DFT results

Ti2AuGa (space group P4/mmm, no. 123) / r2SCAN / density of states at the Fermi energy including spin-orbit interaction 0.55 per eV per atom
Pd2Pt2Zn (space group Immm, no. 71) / r2SCAN / density of states at the Fermi energy including spin-orbit interaction 0.97 per eV per atom
Ho5Co2Bi (space group I4/mcm, no. 140) / r2SCAN (remark: 4f levels left out) / density of states at the Fermi energy including spin-orbit interaction 0.62 per eV per atom
Y2Pt3CuSi4 (space group P-4m2, no. 115) / r2SCAN / density of states at the Fermi energy including spin-orbit interaction 0.36 per eV per atom / cohesive energy Ec including the spin-orbit interaction 5.66 eV per atom
LaAu3Al4 (space group P4/mmm, no. 123) / r2SCAN / density of states at the Fermi energy including spin-orbit interaction 0.44 per eV per atom
Au4InSn5 (space group Immm, no. 71) / r2SCAN / density of states at the Fermi energy including spin-orbit interaction 0.35 per eV per atom
Bi2MgRhO6 (space group P2_1/c, no. 14) / r2SCAN / density of states at the Fermi energy including spin-orbit interaction 0.25 per eV per atom
Nb4BBi2 (space group I4/m, no. 87) / r2SCAN / density of states at the Fermi energy including spin-orbit interaction 0.33 per eV per atom
Zr3Co8Pt (space group R3m, no. 160) / r2SCAN / density of states at the Fermi energy including spin-orbit interaction 0.82 per eV per atom / cohesive energy Ec including the spin-orbit interaction 5.20 eV per atom
TaNi2P (space group Pnma, no. 62) / r2SCAN / density of states at the Fermi energy including spin-orbit interaction 0.19 per eV per atom / cohesive energy Ec including the spin-orbit interaction 5.65 eV per atom
Li4Tl3Pb (space group I4/mmm, no. 139) / r2SCAN / density of states at the Fermi energy including spin-orbit interaction 0.22 per eV per atom
LaPt2Si (space group Cmcm, no. 63) / r2SCAN / density of states at the Fermi energy including spin-orbit interaction 0.58 per eV per atom / cohesive energy Ec including the spin-orbit interaction 5.91 eV per atom